First-principles data

PBEsol gives Au solute substituting for Mo at the 71° mixed dislocation with Burgers vector 1/2⟨111⟩ in cubic molybdenum (Mo) (space group Im-3m, cubic) (dislocation with b = 1/2⟨111⟩ lying along ⟨111⟩ in the (110) slip plane, defect–image distance 8.1 Å along the line) (remark: the same calculation in r2SCAN missed its lab check in other metals) a defect–dislocation interaction energy, with attraction counted as positive of 1.01 eV.